DFT results

When NbW2S4 (C2/m) is calculated with DFT (PBEsol), the lowest optical phonon frequency at Γ (imaginary shown as negative) is 134.2 cm-1.
When InGaAlAs3 (Cm) is calculated with DFT (PBEsol), the bulk elastic modulus is 65 GPa.
When Y3PdIn2 (P-3m1) is calculated with WC, the electronic density of states near the Fermi level (within about 0.2 eV) is 0.800 states/eV per atom.
We ran DFT (PBEsol) on Hg6Se4TeS (Cm) and found that its mass density is 7.981 g/cc, its mean nearest-neighbour distance is 2.624 Å, its unit-cell edge length a is 22.57 Å, its lattice parameter b is 4.355 Å, its lattice constant c is 7.529 Å and its β angle of the conventional unit cell is 109.3 degrees.
When Ag3Au3Zn4 (C2/m) is calculated with DFT-LDA (remark: doubtful: it includes the strain energy of another functional's geometry), the formation energy referenced to the Immm phases of Au3Zn2 and Ag3Zn2 is -30.60 meV atom⁻¹.
When YRbO2 (R-3m) is calculated with DD-RSH-CAM, the theoretical lowest direct band-gap energy E_dir is 3.632 eV and the median optical transition energy E_med is 11.89 eV.
We ran DFT (PBEsol) on Sn2PbC (I-42d) and found that its electronic density of states near the Fermi level (within about 0.4 eV) is 0.244 states/eV per atom, its isotropic shear modulus μ (Hill approximation) is 27.85 GPa, its aggregate Young's modulus Y (VRH) is 72.87 GPa, its elastic stiffness c11 is 96.38 GPa, its elastic stiffness c12 is 41.89 GPa and its elastic stiffness c13 is 54.73 GPa.
We ran r2SCAN meta-GGA on ScAl2 (P6/mmm) and found that its mass density is 3.008 g/cc, its mean nearest-neighbour distance is 2.724 Å, its unit-cell edge length a is 4.458 Å, its lattice constant c is 3.172 Å and its mean bond length between the Al site and its 3 nearest neighbours is 2.574 Å. In the lab, ScAl2 (Fd-3m) shows a density of 3.017 g/cm³ (X-ray density).